Simulation summary

According to DFT-r2SCAN, Ca at the Σ7 (321)[1̄11] symmetric tilt grain boundary in bcc Mo (Mo substitutional site, 0.8 Å off the boundary plane, 1 solute/0.93 nm²) (remark: this method missed its lab check) has a segregation energy from a substitutional site in bulk Mo (negative if bound) of -0.76 eV.